Calculated properties

compound; symmetry; case; functional; remark; result
cluster of 6 zinc atoms on an octahedrally coordinated (1T) HfS2 monolayer; -; no chemical reaction with the support; r²SCAN+rVV10; "this method missed its lab check; a larger cell may hold a lower, longer shape"; energy of the heaped or upright form less the flat-lying form 0.40 eV
amorphous In-Zn mixed oxide with a molar In-to-Zn ratio of 1:5; -; Zn atom (bonded to 4 O at 1.88 to 2.09 Å), quenched sample no. 5, free of defects; HSE06 on r²SCAN geometries; "such values missed their lab check; a learned potential made the glass"; quadrupole coupling C_Q of ⁶⁷Zn -25.6 MHz
lone Hf adatom at a square-microfaceted A step on Al(111); -; -; DFT (PBEsol); "the same calculation in r2SCAN+rVV10 missed its lab check on barriers; the adatom is metastable, as it's lower once it enters or rearranges the surface; it may sink or react before it hops"; "hopping barrier on the upper terrace 0.097 eV; hopping barrier along the step's foot 0.282 eV"
SiMe3Cl adsorbed on bare tetragonal SrTiO3(001), TiO2-ended; -; coverage 0.83 per nm², intact; RPBE-D3//r²SCAN+rVV10; "not checked against measurements; the real surface's reconstruction is left out; at best metastable, as a reacted form is lower in r2SCAN+rVV10"; adsorption energy (negative if bound) -0.74 eV
H2O2 on Mo(110) in the presence of preadsorbed EtCp (2.3 ligands/nm²); -; simulation cell of 1.75 nm² in the surface plane; r²SCAN+rVV10//rev-vdW-DF2; "the same calculation in rev-vdW-DF2 missed its lab check on clean surfaces; an adsorbed state may be short-lived"; adsorption energy (negative if bound) -0.59 eV
the reaction MoO2Br2* → MoO2Br* + Br* on Si-terminated tetragonal MoSi2(112) precovered with 16.9 Si per nm²; -; 1.24 nm² cell; harmonic transition-state theory on RPBE//rev-vdW-DF2; "the layer has a lower arrangement that the search missed; the surface itself rearranges; counts from the reactant's rearranged layer; the top may be too high, as its layer is in a higher form than the reactant's; may be too fast, as any rise to the separated fragments isn't counted"; log10 of the reaction probability per collision from the gas (300 °C) 0.0
amorphous Ga-Zn oxide (Ga:Zn = 5:1); -; O atom (bonded to 3 Ga at 1.85 to 1.95 Å), defect-free, quenched sample 3; DFT (r2SCAN); "such values missed their lab check; a learned potential made the glass"; "quadrupole coupling C_Q of ¹⁷O 4.94 MHz; field-gradient asymmetry η 0.35"
wurtzite GaN co-doped with Mg (16.7% of cation sites) and Hf (16.7% of cation sites); -; (0001)-oriented film at +2% biaxial strain, single Ga32Mg8Hf8N48 special quasirandom structure, lowest unconstrained polarization-switching path found for 48 formula units; r²SCAN+rVV10; not checked against measurements; switching barrier 80.6 meV per formula unit
free-standing GeO2(110) thin film (rutile, P42/mnm, 6 cation layers); -; bare 2×1 slab; r²SCAN+rVV10; this method missed its lab check; "change from the bulk in the spacing between cation layers 1 and 2 (counted from the surface, mean of both faces) 0.7 %; change from the bulk in the spacing between cation layers 2 and 3 (counted from the surface, mean of both faces) 0.2 %; change from the bulk in the spacing between cation layers 3 and 4 (counted from the surface, mean of both faces) -0.3 %"
a (100) superlattice of anatase TiO2 and SiO2; -; 2 and 1 cation planes in turn, stress-free, space group P1; DFT (PBEsol); not checked against measurements; computed band gap 2.18 eV
Al dangling bond backed by three N, with the Al replaced by Mg, near the Si3N4/polar Al0.25Ga0.75N interfaces; -; 0.7 Å from interface 1 on the Al0.25Ga0.75N side, metal-face Al0.25Ga0.75N(0001) in contact with Si3N4; DFT (r2SCAN); "one site in one model; one charge is only metastable; the same calculation in HSE06 missed its lab check"; transition level above valence band of Al0.25Ga0.75N (0/-1) 3.52 eV
amorphous multicomponent oxide with In, Ga and Zn cations in a mole ratio of 1:1:4; -; "Zn atom (neighbours O at 1.97, 2.00 and 2.00 Å; H at 1.67 Å; nearest metal Zn at 3.02 Å; 1.67 Å from the defect) at an O vacancy holding two H (charge 0; as two H on metals; the missing O was bonded to 2 In and 2 Zn; nearest metals In at 2.0 Å, Zn at 2.1 Å, Zn at 2.2 Å, In at 2.9 Å and Ga at 3.1 Å)"; LAK on r²SCAN geometries; "such values missed their lab check; a learned potential made the glass"; "quadrupole coupling C_Q of ⁶⁷Zn 16.5 MHz; field-gradient asymmetry η 0.84"
amorphous In-Ga mixed oxide with a molar In-to-Ga ratio of 1:1; -; "O atom (bonded to 3 In and 1 Ga; 3.21 Å from the defect) at an O vacancy holding one H (charge +1; as H on metal; the missing O was bonded to 2 In and 2 Ga; nearest metals Ga at 1.6 Å, In at 2.2 Å, In at 2.3 Å, Ga at 2.6 Å and Ga at 3.6 Å)"; DFT (r2SCAN); "not checked against measurements; a learned potential made the glass; without the cell's charged background, about 0.2 eV higher per unit of positive charge; with the core hole its sign may differ"; "initial-state O 1s binding-energy shift (relative to its element's mean in the defect-free film) 0.36 eV; initial-state O 1s binding-energy shift (relative to the same atom without the defect) 0.04 eV"
amorphous In-Ga mixed oxide with a molar In-to-Ga ratio of 1:2; -; "Ga atom (bonded to 4 O; to 5 O without the defect; 3.72 Å from the defect) at an O vacancy with one H 3.4 Å away (charge +1; as H on metal; the missing O was bonded to 1 In and 3 Ga; the metals nearest to the vacant site are Ga at 1.8 Å, Ga at 2.0 Å, Ga at 2.2 Å, In at 2.7 Å and Ga at 3.3 Å)"; HSE06 on r²SCAN geometries; "such values missed their lab check; a learned potential made the glass"; quadrupole coupling C_Q of ⁷¹Ga 12.8 MHz
inverse spinel Zn2SnO4; P4122; sodium substitutional on tin (Na_Sn); DFT (r2SCAN); this charge state isn't settled; "distance from the Na atom to its nearest neighbour, O (charge -2) 2.24 Å; displacement of the Na atom from the lattice site (charge -2) 0.03 Å; distance from the Na atom to its nearest neighbour, O (charge -3) 2.22 Å; displacement of the Na atom from the lattice site (charge -3) 0.04 Å"
NiAl; Pm-3m; randomly placed In atoms on Al sites, 25.0 per 100 lattice sites, or 50% of the Al sites, atoms at rest, averaged over directions; LDA + Kubo-Greenwood on PBEsol geometries; "over 15% unsure, as the sampled cells differ; the extrapolation to zero broadening is over 20% unsure"; "residual resistivity 7.2 μΩ cm; residual resistivity per defect concentration 0.29 μΩ cm per % of sites"